Computed values

Within HISS, rhombohedral Hf₆NO(101̄0) (R3̄) (8.0 Å thick layer) (remark: doubtful: it includes the strain energy of another functional's geometry) is found to have a specific surface energy of 2.4 J/m².
Within HSE06, tetragonal Al₂CuAgTe₄(100) (I4̄2m) (9.1 Å thick layer) is found to have a specific surface energy of 0.7 J/m².
Within HISS, tetragonal SnCu₈(001) (I4/mmm) (3.7 Å thick layer) (remark: doubtful: it includes the strain energy of another functional's geometry) is found to have a specific surface energy of 1.3 J/m².
Within TM, cubic RhTlFr₂F₆(110) (Fm3̄m) (13.1 Å thick layer) (remark: doubtful: it includes the strain energy of another functional's geometry) is found to have a specific surface energy of 0.3 J/m².
The (010) surface of La2Sb (Pnma) (10.1 Å film) was studied in PBEsol, where its specific surface energy equals 0.9 J/m².
Within r2SCAN, monoclinic InPdBa(010) (C2/m) (9.5 Å thick layer) is found to have a specific surface energy of 0.8 J/m².
tetragonal Al₂PdMn(110) (P4/mmm) (8.0 Å thick layer) was studied in PBEsol, where its specific surface energy equals 1.9 J/m².
monoclinic Mo₆WNb₃(010) (P2₁/m) (4.5 Å thick layer) was studied in HSE06 (remark: doubtful: it includes the strain energy of another functional's geometry), where its specific surface energy equals 3.1 J/m².
monoclinic Al₅Cu₃(100) (C2/m) (4.6 Å thick layer) was studied in EAM (force field), where its specific surface energy equals 1.2 J/m².
tetragonal CuSr₂(101) (I4/mcm) (10.3 Å thick layer) was studied in HSE06 (remark: doubtful: it includes the strain energy of another functional's geometry), where its specific surface energy equals 0.4 J/m².
Within PBEsol, tetragonal NpOS(100) (P4/nmm) (7.5 Å thick layer) is found to have a specific surface energy of 0.9 J/m².
Within r2SCAN, tetragonal Ga₂PBi(110) (I4̄2d) (8.3 Å thick layer) is found to have a specific surface energy of 0.6 J/m².
Within HSE06, the (101) surface of La5In3 (I4/mcm) (13.8 Å film) (remark: doubtful: it includes the strain energy of another functional's geometry) is found to have a specific surface energy of 0.8 J/m².
orthorhombic Ga₅Co₂Sr(100) (Immm) (9.9 Å thick layer) was studied in HSE06 (remark: doubtful: it includes the strain energy of another functional's geometry), where its specific surface energy equals 1.3 J/m².
rhombohedral Al₅Ag₂Ni(112̄0) (R3m) (5.7 Å thick layer) was studied in HSE12 (remark: doubtful: it includes the strain energy of another functional's geometry), where its specific surface energy equals 1.0 J/m².
hexagonal TiPo(101̄0) (P6₃/mmc) (12.9 Å thick layer) was studied in PBEsol, where its specific surface energy equals 0.4 J/m².
The (11-20) surface of K2Na2HgAs2 (R-3m) (10.6 Å film) was studied in PBEsol, where its specific surface energy equals 0.3 J/m².
Within PET-MAD-S 1.6 (machine-learned potential), orthorhombic RhNb(110) (Pmma) (5.1 Å thick layer) is found to have a specific surface energy of 2.7 J/m².
rhombohedral YLaGeSe(112̄0) (R3m) (6.3 Å thick layer) was studied in PBEsol, where its specific surface energy equals 1.3 J/m².
Within PBEsol+D3, monoclinic Lu₂Si₂O₇(010) (P2₁/c) (5.3 Å thick layer) (remark: doubtful: it includes the strain energy of another functional's geometry) is found to have a specific surface energy of 1.5 J/m².
Within WC, the (110) surface of Pd2AgSb (Fm-3m) (11.4 Å film) (remark: doubtful: it includes the strain energy of another functional's geometry) is found to have a specific surface energy of 1.0 J/m².
Within HISS, monoclinic SnIr₂Sr₂(100) (C2/c) (9.9 Å thick layer) (remark: doubtful: it includes the strain energy of another functional's geometry) is found to have a specific surface energy of 1.4 J/m².
rhombohedral Al₃Ag₄(112̄0) (R3m) (7.3 Å thick layer) was studied in SCAN+rVV10 (remark: doubtful: it includes the strain energy of another functional's geometry), where its specific surface energy equals 1.2 J/m².
monoclinic PtLaGe₃(100) (P2/m) (12.7 Å thick layer) was studied in rev-vdW-DF2 (remark: doubtful: it includes the strain energy of another functional's geometry), where its specific surface energy equals 1.1 J/m².
Within LDA, orthorhombic HfNiAs₂(001) (Pnma) (19.4 Å thick layer) (remark: doubtful: it includes the strain energy of another functional's geometry) is found to have a specific surface energy of 1.6 J/m².
Within PBEsol, tetragonal Ir₂SrGe₂(100) (I4/mmm) (6.3 Å thick layer) is found to have a specific surface energy of 1.5 J/m².
Within WC, the (010) surface of Ca2ZrO4 (Pbam) (14.7 Å film) (remark: doubtful: it includes the strain energy of another functional's geometry) is found to have a specific surface energy of 1.3 J/m².
The (110) surface of TiTaNbIr (F-43m) (8.9 Å film) was studied in r2SCAN, where its specific surface energy equals 2.5 J/m².
orthorhombic Ga₂CrSb₂(010) (Ibam) (17.5 Å thick layer) was studied in r2SCAN, where its specific surface energy equals 0.5 J/m².
tetragonal PbSr₄S₅(100) (I4/mmm) (4.2 Å thick layer) was studied in r2SCAN, where its specific surface energy equals 0.7 J/m².
rhombohedral GaCs₃F₆(112̄0) (R3̄) (13.4 Å thick layer) was studied in r2SCAN, where its specific surface energy equals 0.3 J/m².
monoclinic Sn₂Au₃Pd₂(010) (C2/m) (8.7 Å thick layer) was studied in HSE12s (remark: doubtful: it includes the strain energy of another functional's geometry), where its specific surface energy equals 1.0 J/m².